Computed values

With PBE, we obtain for a 2D sheet of TaSe2 (tantalum diselenide) (with the lattice vectors of TaS2) a WF of 4.7 eV.
Calculations on a 2D sheet of NiSBr with PW91 yield a WF of 5.5 eV.
Calculations on a 2D sheet of TiSSe with HSE03 (remark: doubtful: this k-mesh is coarse for a metal) yield a WF of 5.3 eV.
With PBEsol, we obtain for a 2D sheet of ReSSe a WF of 4.3 eV.
Calculations on a 2D sheet of ZrTe5 (zirconium pentatelluride) (biaxial strain ε∥ = +2.25%) with HSE06 (remark: doubtful: the step to a band edge, which was taken from another method's bands, may not hold here) yield a WF of 4.6 eV.
With LDA, we obtain for a sheet of AsVSe4 (remark: doubtful) a WF of 5.4 eV.
With LDA, we obtain for a 2D sheet of Zn2In2S5 (remark: doubtful) a WF of 4.0 eV.
With PBEsol, we obtain for a 2D sheet of V2MoReS8 a WF of 5.9 eV.
With PW91, we obtain for a 2D sheet of Ge2P2Te (biaxial strain ε∥ = +2.4%) a WF of 5.1 eV.
With LDA, we obtain for a 2D sheet of TaS2 (tantalum disulfide) (biaxial strain ε∥ = +3%) a WF of 5.3 eV.
Calculations on a 2D sheet of NbMoS2Se2 with MS2 (remark: doubtful) yield a WF of 5.8 eV.
With PBE, we obtain for a 2D sheet of Mo3ReS8 a WF of 4.2 eV.
With PBEsol, we obtain for a 2D sheet of TaWS2Se2 (biaxial strain ε∥ = +0.5%) (remark: doubtful) a WF of 5.8 eV.
Calculations on a 2D sheet of TaWSe4 with PBEsol yield a WF of 5.3 eV.
Calculations on a 2D sheet of ZrSnTe4 (biaxial strain ε∥ = +1.6%) with r²SCAN+D3(BJ) yield a WF of 5.6 eV.
With PBEsol+SOC, we obtain for a 2D sheet of HfTaSe4 a WF of 4.9 eV.
With PBEsol, we obtain for a 2D sheet of HfSTe (biaxial strain ε∥ = -0.5%) a WF of 4.8 eV.
Calculations on a 2D sheet of Nb2Se2STe with PBE (remark: doubtful) yield a WF of 5.2 eV.
Calculations on a 2D sheet of TiSTe (biaxial strain ε∥ = +2%) with PBE+SOC yield a WF of 5.0 eV.
With r²SCAN, we obtain for a sheet of NbWS2Se2 (+1.6% biaxial strain in its plane) (remark: doubtful) a WF of 5.6 eV.
With HSEsol, we obtain for a 2D sheet of AgGaSSe (remark: doubtful: this k-mesh is coarse for a metal) a WF of 4.9 eV.
Calculations on a sheet of Cd2AsBr (+2.4% uniaxial strain in its plane, at right angles to a shortest lattice vector) with PBE yield a WF of 4.5 eV.
Calculations on a 2D sheet of NbW2S5Se (+3% uniaxial strain along the shortest lattice vector, other dimensions fixed) with PBEsol (remark: doubtful) yield a WF of 5.8 eV.
Calculations on a sheet of HfVSe2Te2 (on the lattice of HfTaSe2Te2) with PBE (remark: doubtful) yield a WF of 4.9 eV.
Calculations on a sheet of TiSnSe4 with HSE03 (remark: doubtful: this k-mesh is coarse for a metal) yield a WF of 5.7 eV.
With LDA, we obtain for a 2D sheet of HfZrSn2Se8 a WF of 5.9 eV.
With PBE, we obtain for a sheet of HfZrSe3Te (remark: doubtful) a WF of 4.9 eV.
Calculations on a 2D sheet of HfSeTe with PBE (remark: doubtful) yield a WF of 4.7 eV.
With r²SCAN, we obtain for a sheet of VW2S3Se3 (on the lattice of NbW2S3Se3) (remark: doubtful) a WF of 5.6 eV.
Calculations on a 2D sheet of HfMoZr2Te8 with PBE yield a WF of 4.8 eV.
With PBEsol, we obtain for a sheet of Hg3Ga3Se2STe3 (remark: doubtful) a WF of 4.8 eV.
With PBE, we obtain for a 2D sheet of Mn2P2S3Te3 (biaxial strain ε∥ = +4%) (remark: doubtful) a WF of 5.0 eV.